Calculated properties

Crystal	Space group	System	Method	Heat-carrier mean free path (median) [nm]	Median phonon group velocity (heat-carrying modes) [km/s]	Median phonon scattering time for heat-carrying modes [ps]
trigonal Cd₃PCl₃	P-3m1, trigonal	300 K	r²SCAN+rVV10	12	1.5	6.7
AlSbO4	Cmmm	at 300 K	r2SCAN	73	4.6	15